Computed values

According to optB88-vdW, scheelite-type strontium tungsten oxide (+2.4% [001] uniaxial strain) has an electron band mass of 2.93 m₀. At the GGA-PBEsol level, chalcopyrite ZnSiAs2 (space group I-42d) shows a volume per atom of 21.4 A^3/atom. At the WC level, AlN (space group F-43m) (+2% biaxial strain in the (111) plane, other dimensions held) shows a m_h* (harmonic average over directions) of 0.623 m₀. According to WC, a 2D sheet of germanium(II) sulfide (same cell size and shape as GeSe) has a computed smallest valence-to-conduction band gap at the same k-point of 1.553 eV.